First-principles data

amorphous In-Ga-Zn oxide (In:Ga:Zn = 1:4:1), O atom (bonded to 2 Ga and 2 Zn at 1.86 to 2.22 Å), defect-free, quenched sample 5 / HSE06 on r2SCAN geometries (remark: such values missed their lab check; a learned potential made the glass) / electric quadrupole coupling constant C_Q of the O-17 nucleus: 3.93 MHz